Calculated properties

According to r2SCAN on HSE06 geometries, the complex formed by B-site Be and N-site C (Be_B–C_N) in zincblende boron nitride (charge -1, spin 1/2, about C3v symmetry, nucleus: Be with 3 N at 1.63 Å and 1 C at 1.82 Å, part of the defect, 1.82 Å from the atom with the most spin) has an isotropic hyperfine coupling constant for ⁹Be of -14.4 MHz, a dipolar hyperfine coupling constant T of ⁹Be (A∥ = a_iso + 2T) of -4.44 MHz, a quadrupole interaction constant eQV_zz/h for ⁹Be of 1.12 MHz and a net spin within the atom's Voronoi cell of 0.139 electrons.